Simulation summary

Formula & System & Functional & Remark & Thermodynamic charge-state transition energy (+2/0) measured from the valence band top of 4H-SiC [eV] \\
\hline
an O vacancy near the interface of nitrided SiO2 on the polar faces of 4H-SiC & 2.3 Å into the amorphous SiO2 from interface 2, the C face, (000-1), of 4H-SiC against nitrided SiO2, at a site bonded to 2 Si & DFT-r2SCAN & one site in one model; not converged with the cell's size; the same calculation in HSE06 missed its lab check & 0.59 \\